{"compound": "orthorhombic CdPtSn2O6", "space_group": "Cmmm, No. 65", "system": "-1.5% uniaxial strain along [001]", "method": "MACE-MPA-0 (machine-learned potential)", "lowest zone-center optical phonon frequency (negative if imaginary) [cm^-1]": 53.77}